Simulation summary

a (010)-oriented monoclinic NbCuO₃ surface (space group C2/m) was studied in r2SCAN+rVV10, where its surface energy per unit area equals 1.07 J m⁻².
a (100)-oriented rock-salt TiN surface (space group Fm3̄m) was studied in PET-MAD, on structures that it relaxed and DFT didn't (remark: on (100), O next to Ti, H to N), where its E_ads(dissociated H₂O, adjacent fragments, MLIP//MLIP) equals -0.23 eV.
a (0001)-oriented rhombohedral FeCuO₃ surface (space group R3̄) was studied in r2SCAN+U, where its workfunction equals 6.05 eV.
a (211)-oriented alpha-Nb₂C surface (space group Pnma) was studied in DFT (r2SCAN), where its workfunction equals 4.31 eV.
Interstitial H in Sc5Zr3N8 (space group R-3m) was studied in DFT (r2SCAN), where its binding energy of a single interstitial H atom equals -1.54 eV, its relaxation volume of one H interstitial equals 2.9 Å^3 and its change in total magnetic moment of the cell on adding one H atom equals 0.00 Bohr magnetons.
a (100)-oriented orthorhombic Sn₂Sr₅As₆ surface (space group Pbam) was studied in DFT (r2SCAN), where its ionization potential equals 2.98 eV.
Within r2SCAN+rVV10, a neutral vacancy on the tin sublattice in tetragonal Sn₃AgRb (space group I4mm) (Sn-rich growth conditions) is found to have a formation energy E_f of 0.82 eV.
Ag2HgSiSe4 (space group I-42m) was studied in hybrid DFT (HSE06), where its calculated VBM–CBM gap equals 0.94 eV.